DFT results

transition-state theory on RPBE with PBEsol's prefactor predicts that a single Au adatom at an A step (with a square microfacet) of Rh(111) (remark: the same calculation in r2SCAN+rVV10 missed its lab check on barriers; only a scale, as the barrier is under 3 kT) has a rate per path of descending the step by a hop (400 °C) of 6.6e+10 s⁻¹.